Th diffusion along the coincidence interface of Ir(111) with TiN(001), matched at 16:11 surface cells, rotated by 4.3°, TiN strained by 3.6% and 0.3% by DFT (PBEsol) (remark: the same calculation in r2SCAN missed its lab check; an idealized interface) => relative stability of substitutional Th (energy above the lowest-energy Th state there) 0.00 eV, ΔE(Th_Ir–V_Ir) vs. the lowest-energy Th configuration there 0.56 eV